DFT results

According to rev-vdW-DF2, the band of the O-H stretch of OH bonded to Si (one mode per cell) at the reacting site after the step O-H* + HfCl4 → O-HfCl3* + HCl on Si(100)-(2×1) with 0.5 ML OH and 0.5 ML H (one of each on every dimer, OH all on one side of the row) (slab model with a cell area of 1.2 nm²) (remark: the product may have lower forms) has a band position (harmonic approximation) of 3655 1/cm.
According to HSE06 at r²SCAN's lattice, a B atom occupying a Si lattice site complexed with Na in an interstitial position in low quartz (silicon(IV) oxide) (charge 0, C1 symmetry, local vibrational mode: the highest of 3, mostly of atoms other than the defect's B, in a phonon gap) (remark: its lab check passed, but had no case like this) has a harmonic wavenumber ν̃ of 1003 1/cm.
At the RPBE at r²SCAN's lattice level, C on O's site next to interstitial H in monoclinic HfO2 in P21/c (charge +3, at a 3-fold site of O, C1 symmetry, local vibrational mode: the 3rd highest of 5, a bend or wag of H across its bond to C) shows a harmonic wavenumber ν̃ of 1142 1/cm.
At the r²SCAN+rVV10 level, the band of the antisymmetric N-H stretch of NH2 bonded to Si (2 modes per cell) at the reacting site after the step N-MoF5* + NH3 → N-MoF4(NH2)* + HF (earlier: MoF6 binds at N-H and loses F as HF; one surface proton had also moved) on β-phase Si₃N₄ (0001) surface with areal densities of 6.0 NH₂/nm² and 6.0 NH/nm² (slab model with a cell area of 1.5 nm²) (remark: such values missed their lab check in r2SCAN+rVV10; the product may have lower forms) shows a harmonic band position averaged over modes with intensities as weights of 3602 1/cm, an anharmonic frequency (Morse estimate) of 3444 1/cm and a harmonic frequency of the deuterated isotopologue (D replacing H) of 2654 1/cm.
According to HSE06 at r²SCAN's lattice, C on O's site next to interstitial H in HfZrO4 in Pc (polar orthorhombic phase, Hf and Zr in alternate (001) planes, charge -1, at a 4-fold site of O, C1 symmetry, local vibrational mode: the 2nd highest of 3, a bend or wag of H across its bond to C) has a harmonic wavenumber ν̃ of 1021 1/cm.
According to DFT (PBEsol), the band of the bend of OH bonded to two Ta (the lower in wavenumber of 2 such; one mode per cell) on Ta₂O₅ (amorphous, surface OH: 4.7 nm⁻²) (slab model with a cell area of 1.3 nm²) (remark: such values missed their lab check in r2SCAN+rVV10; one small patch, and a learned potential made the glass) has a band position (harmonic approximation) of 777 1/cm.
According to RPBE at r²SCAN's lattice, H in an interstitial position complexed with a N self-interstitial in wurtzite aluminium nitride (charge -2, Cs symmetry, local vibrational mode: the 3rd highest of 4) has a harmonic wavenumber for a supercell of 72 lattice sites with single-k-point sampling of 1154 1/cm.
According to DFT (r2SCAN), a S atom occupying a C lattice site complexed with H in an interstitial position in 4H-carborundum (4H polytype, charge +1, Cs symmetry, local vibrational mode: the 2nd highest of 3) has a harmonic wavenumber ν̃ of 1432 1/cm and an ω_harm (defect H → D) of 1057 1/cm.
According to ωB97X-D3(BJ), gaseous TeO3⁺ (doublet, cation of: tellurium trioxide) has a harmonic vibrational frequency of mode 1 of 6 (ascending order) of 175 1/cm, a harmonic vibrational frequency of mode 2 of 6 (ascending order) of 181 1/cm, a harmonic vibrational frequency of mode 3 of 6 (ascending order) of 215 1/cm, a harmonic vibrational frequency of mode 4 of 6 (ascending order) of 638 1/cm, a harmonic vibrational frequency of mode 5 of 6 (ascending order) of 674 1/cm and a harmonic vibrational frequency of mode 6 of 6 (ascending order) of 688 1/cm.
At the DFT (r2SCAN) level, Nb on Mo's site next to interstitial H in 2H-MoS2 in P63/mmc (2H polytype, at the measured lattice, charge 0, Cs symmetry, local vibrational mode: the 2nd highest of 3, a bend or wag of H across its bond to S) (remark: the structure may be metastable in r2SCAN) shows a harmonic wavenumber ν̃ of 543 1/cm and a harmonic vibrational wavenumber after ³²S → ³⁴S substitution of one S atom 1.36 Å from the H of the defect of 540 1/cm.
According to ωB97X-D3(BJ), gaseous Rh(NO) (name: nitrosylrhodium) has a harmonic vibrational frequency of mode 1 of 3 (ascending order) of 147 1/cm, a harmonic vibrational frequency of mode 2 of 3 (ascending order) of 708 1/cm and a harmonic vibrational frequency of mode 3 of 3 (ascending order) of 1890 1/cm.
According to RPBE at r²SCAN's lattice, P on Si's site next to a vacancy of Hf in HfSiO4 in I41/amd (charge -1, C1 symmetry, local vibrational mode: the 2nd highest of 2 found about its light atoms, in a phonon gap) (remark: its lab check passed, but had no case like this; further local modes may be missing; may lie within the host's longitudinal optical band) has a harmonic wavenumber ν̃ of 700 1/cm.
At the HSE06 at r²SCAN's lattice level, a Mg atom occupying a Zn lattice site complexed with a Si atom occupying a Ga lattice site in InGaZnO₄ (indium gallium zinc oxide) in P2/m (Ga and Zn ordered in rows, charge +1, C1 symmetry, local vibrational mode: the highest of 4, mainly a stretch of O-Si) (remark: its lab check passed, but had no case like this) shows a harmonic wavenumber ν̃ of 920 1/cm.
According to ωB97X-D3(BJ), gaseous [(LiBr)2]⁺ (doublet, cation of: lithium bromide dimer) has a harmonic vibrational frequency of mode 1 of 6 (ascending order) of 69 1/cm, a harmonic vibrational frequency of mode 2 of 6 (ascending order) of 169 1/cm, a harmonic vibrational frequency of mode 3 of 6 (ascending order) of 252 1/cm, a harmonic vibrational frequency of mode 4 of 6 (ascending order) of 268 1/cm, a harmonic vibrational frequency of mode 5 of 6 (ascending order) of 379 1/cm and a harmonic vibrational frequency of mode 6 of 6 (ascending order) of 395 1/cm.
According to HSE06 at r²SCAN's lattice, a F atom occupying an O lattice site complexed with a N atom occupying an O lattice site in bixbyite diindium trioxide (charge 0, C1 symmetry, local vibrational mode: the only one) (remark: its lab check passed, but had no case like this) has a harmonic wavenumber ν̃ of 678 1/cm.
According to r²SCAN+rVV10, the band of the bend of OH bonded to two Zr (one mode per cell) at the reacting site before the step O-H* + SiMe3(NMe2) → O-SiMe3* + HNMe2 on hydroxylated monoclinic ZrO₂(1̄11) slab carrying 4.5 bridging OH groups per square nanometer (slab model with a cell area of 1.3 nm²) (remark: such values missed their lab check in r2SCAN+rVV10) has a band position (harmonic approximation) of 767 1/cm and a harmonic frequency of the deuterated isotopologue (D replacing H) of 568 1/cm.
According to rev-vdW-DF2, the band of the bend of OH bonded to two Al (one mode per cell) at the reacting site before the step O-HfCl3* + H2O → O-HfCl2(OH)* + HCl (earlier: HfCl4 binds at O-H and loses Cl as HCl) on hydroxylated (0001) surface of α-Al₂O₃ at a bridging OH coverage of 15.3 nm⁻² (slab model with a cell area of 1.4 nm²) (remark: such values missed their lab check in r2SCAN+rVV10) has a band position (harmonic approximation) of 926 1/cm.
According to DFT (r2SCAN), interstitial C in diamond-cubic Ge in Fd-3m (at the measured lattice, charge +1, C2v symmetry, local vibrational mode: the highest of 2, mainly a stretch of Ge-C) has a harmonic wavenumber ν̃ of 753 1/cm, a harmonic wavenumber for a supercell of 64 lattice sites with single-k-point sampling of 740 1/cm and a harmonic wavenumber ν̃ with the defect's carbon-12 atom replaced by carbon-13 of 727 1/cm.
At the RPBE at r²SCAN's lattice level, interstitial H in MgO in Fm-3m (charge +1, C3v symmetry, local vibrational mode: the 2nd highest of 2, a bend or wag of H across its bond to O, 2-fold degenerate) shows a harmonic wavenumber ν̃ of 1133 1/cm.
At the DFT (PBEsol) level, the band of the Ru-B stretch of B bonded to two Cl and three Ru (mixed with the skeletal bend at B bonded to two Cl and three Ru; one mode per cell) at the reacting site after the step BCl3 → BCl2* + Cl* on clean Ru(0001) (slab model with a cell area of 1.0 nm²) (remark: such values missed their lab check in r2SCAN+rVV10; the product may have lower forms) shows a band position (harmonic approximation) of 420 1/cm.
At the r²SCAN+rVV10 level, the band of the rock of SiH3 bonded to Si (mixed with the motion of the slab's own bonds; 4 modes per cell) at the reacting site after the step Si2H6(g) → SiH3* + SiH3* (at the two atoms of one dimer (bare Si and bare Si)) on otherwise H-saturated 2×1 Si₀.₂₅Ge₀.₇₅(001) surface (slab model with a cell area of 2.5 nm²) (remark: the product may have lower forms) shows a harmonic band position averaged over modes with intensities as weights of 516 1/cm and a harmonic frequency of the deuterated isotopologue (D replacing H) of 406 1/cm.